Calculated properties

Ga3AlAs2P2 [Cm], (010) surface, 3.9 Å film
functional: DFT (r2SCAN)
surface energy: 0.7 J/m2

Ti2HfSi3C6 (010) surface [Cm], 14.5 Å thick film
functional: PET-OMAD-S (machine-learned potential)
surface energy: 1.8 J/m2